Calculated properties

compound, space group, method, K_0 [GPa]
MgPtGa, I4mm, PET-OMat-S (machine-learned potential), 100
CoCa8, "Fm-3m, #225", hybrid DFT (HSE06), 18
Co3Ge2Se2, "R-3m, #166", MACE-MPA-0 (machine-learned potential), 105
AlCdSbTe, "R3m, #160", DFT (LDA), 53